| Formula | Space group | Theory | Mean Bader basin volume (La) [Å³] | Mean Bader basin volume (Ce) [Å³] | Mean Bader basin volume (Mn) [Å³] | Mean Bader basin volume (Sb) [Å³] | Mean Bader basin volume (O) [Å³] |
|---|---|---|---|---|---|---|---|
| LaCeMn2Sb2O2 | P4mm | r²SCAN | 20.4 | 19.9 | 15.4 | 36.2 | 13.7 |